tetragonal Zr₄FeCo (I422, #97) by GGA-PBEsol => reflectance at 589 nm 63.91 %, refractive index at 589 nm 3.253, extinction coefficient at 589 nm 4.239, refractive index at 193 nm 1.013, extinction coefficient at 193 nm 2.347
cubic Be₃HgS₄ (P4̄3m, #215), fixed Be₃HgSe₄ cell by HLE17 => mean electron effective mass 0.27 m_e